Simulation summary

Crystal  Symmetry  Theory  Result
Ti3CoIr2GaAl2  Amm2  r²SCAN  sizes of spin moments (with spin-orbit coupling, Co) 0.72 μB
SrPdIrO6  P-31c  r²SCAN  sizes of spin moments (with spin-orbit coupling, Ir) 0.98 μB; sizes of spin moments (with spin-orbit coupling, O) 0.19 μB
Ti2V2Ir  I4/mmm  r²SCAN  sizes of spin moments (with spin-orbit coupling, V) 0.87 μB
Na2CrIr2S6  C2/m  r²SCAN  sizes of spin moments (with spin-orbit coupling, Cr) 2.78 μB; sizes of spin moments (with spin-orbit coupling, Ir) 0.11 μB; net spin moment (with spin-orbit coupling) 2.44 μB per formula unit
Ba3In2NpO9  P-3m1  r2SCAN+U  sizes of spin moments (with spin-orbit coupling, Np) 0.97 μB
MgNpS3  P21/m  r²SCAN  sizes of spin moments (with spin-orbit coupling, Np) 2.78 μB
CuCrSnS4  Imma  r²SCAN  sizes of spin moments (with spin-orbit coupling, Cr) 2.76 μB
EuHf2N3  P-3m1  r²SCAN  sizes of spin moments (with spin-orbit coupling, Eu) 6.54 μB; net spin moment (with spin-orbit coupling) 6.85 μB per formula unit
HfFeB4  Pbam  r²SCAN  sizes of spin moments (with spin-orbit coupling, Fe) 1.12 μB
CaAg2PuCl8  P2/m  r2SCAN+rVV10  sizes of spin moments (with spin-orbit coupling, Pu) 3.78 μB
Ag4MnSb2S6  P21/c  r²SCAN  sizes of spin moments (with spin-orbit coupling, Mn) 4.36 μB
Li4FeSnO6  C2  r2SCAN+U  sizes of spin moments (with spin-orbit coupling, Fe) 3.37 μB